r2SCAN run on Mg3Y4Ru2 [P2/m], (110) surface, 13.6 Å film finished: mean distance to the nearest neighbour = 2.730 Å, distance between the film's outermost nuclei = 12.89 Å, shortest distance between two atoms = 2.434 Å
r2SCAN run on orthorhombic Ba2SiO4, point defect Y_Ba (7-fold site), substitution level 1/8 finished: lattice constant a = 7.558 Å, lattice constant b = 5.700 Å, lattice constant c = 10.19 Å, mean distance from the doped site to its 7 nearest neighbours = 2.457 Å, change in volume per atom = -1.976 %
r2SCAN run on AlWO4(110) [C2/m], 14.5 Å thick film finished: calculated smallest direct gap = 1.083 eV
PET-OMat-S (machine-learned potential) run on Bi2MgSr2 [Cmc2_1] finished: energy of formation = -0.76 eV/atom
r2SCAN run on BiFeO4 [Cmmm], neutral point defect V_O (4-fold site), calculated in a cell of 24 atoms (remark: doubtful: a label or description may not fit the structure that was computed) finished: largest shift of a host atom = 0.784 Å
HSEsol run on Ni4Ti3Ge2Si2 [C2/m], point defect Pd_Ni, substitution level 1/12 finished: calculated gap between filled and empty levels = 0.000 eV
HSE06+D3 run on MoSSe [Pmma], two-dimensional structure, 2L finished: mean distance to the nearest neighbour = 2.421 Å, height between the outermost atoms = 9.806 Å, mean spacing of the layers = 6.462 Å
r2SCAN+rVV10 run on Mo2WZrS8 [P-6m2] finished: lattice constant a = 3.264 Å, lattice constant c = 24.81 Å
r2SCAN+D3(BJ) run on V2W2S7Se [P1], point defect Sb_V (site 1 of 2), substitution level 1/4 finished: density of states within about 0.4 eV of the Fermi level = 0.125 states/eV per atom, spin polarisation near the Fermi level = 10.44 %, net spin moment of the cell = 3.841 μB, largest spin moment on one atom = 1.223 μB
vdW-DF3-opt2 run on Ti3Hf3Ge2Si [P-62m] finished: calculated band gap = 0.00 eV
EAM (force field) run on Al3Cu2PtZr3 [P-62m] (remark: doubtful: it relaxed to a cell whose proportions differ from the given one's by over 8%; without LO-TO splitting) finished: top optical phonon = 336 cm-1
rev-vdW-DF2 run on In6Ga2Te3Se3S2 [Cm] finished: volume = 30.2 Å³/atom
r2SCAN+SOC run on Sn2SSeTe2 [C2/m], neutral point defect S_Sn (next to 2 Se and 4 Te), calculated in a cell of 36 atoms finished: density of states within about 0.4 eV of the Fermi level = 0.218 states/eV per atom
r2SCAN+rVV10 run on Pt2SnHfSe8 [P2/m], point defect Rh_Pt (site 2 of 2), substitution level 1/4 finished: substitution energy = 0.00 eV
LDA run on CaAlSiN3 [P21], (100) surface, 14.7 Å film finished: ionization energy = 3.93 eV
r2SCAN run on Au2Rb4O [C2/m] finished: mean electron mass = 0.63 m_e
rVV10 run on HfZrTiS6 [Cm], sheet, 2 layers finished: cleavage energy = 0.40 J/m2
HSE06 run on HgAg2SiSe3Te(010) [Cm], 4.2 Å thick film finished: calculated band gap = 2.31 eV
r2SCAN run on Ta5Co [Cmmm], (010) surface, 13.3 Å film finished: surface energy = 2.69 J/m2
r2SCAN run on Pd8GaGe2 [Immm] finished: volume = 15.0 Å³/atom
r2SCAN+rVV10 run on AlCuNiZr [F-43m] finished: calculated band gap = 0.00 eV
PBEsol run on AlZn2Pt4La [R-3m] finished: density of states within about 0.2 eV of the Fermi level = 0.448 states/eV per atom, shear modulus (Hill average) = 36.70 GPa, Young's modulus (Hill average) = 101.2 GPa, elastic constant C11 = 221.8 GPa, elastic constant C12 = 131.7 GPa, elastic constant C13 = 96.00 GPa
LDA run on Pt7MnSi2(100) [I4/mmm], 3.9 Å thick film (remark: not the ground state) finished: density of states within about 0.2 eV of the Fermi level = 0.516 states/eV per atom, spin polarisation near the Fermi level = -4.83 %, largest spin moment on one atom = 4.144 μB
HSE06 run on Mg2TeO5 [C2/c], Sb substituting for Mg, 1 in 12 finished: calculated widest gap near the Fermi level = 1.488 eV, calculated gap between filled and empty levels = 1.459 eV, net spin moment of the cell = 1 μB, largest spin moment on one atom = 0.195 μB
rev-vdW-DF2 run on Y3NiSn5 [P31m] finished: density of states within about 0.4 eV of the Fermi level = 0.608 states/eV per atom
AM05 run on WZnO4 [P2/c], point defect As_W, substitution level 1/4 finished: net spin moment of the cell = 1 μB, largest spin moment on one atom = 0.270 μB
r2SCAN+rVV10 run on NiRu2B2 [P4/mbm], point defect Al_Ni, substitution level 1/8 finished: density of states within about 0.4 eV of the Fermi level = 0.613 states/eV per atom
LDA+U run on CdNiC2O6 [R-3] finished: largest spin moment on one atom = 1.739 μB
WC run on Sn4SiCGe4 [P1] (remark: doubtful: it includes the strain energy of another functional's geometry) finished: energy of formation = 0.21 eV/atom
r2SCAN run on Zn2MgS3 [P31m], point defect Br_S (next to 4 Zn), substitution level 1/18 finished: substitution energy = 2.34 eV
HSE12s run on GaAlLiSc2 [Pmc2_1] finished: density of states within about 0.4 eV of the Fermi level = 0.579 states/eV per atom, energy of mixing from Sc2LiGa2 and Sc2LiAl2 in the P4/mbm structure = -0.577 meV/atom
HSE06 run on A-type Y2O3(10-11), 16.6 Å thick film finished: ionization energy = 2.51 eV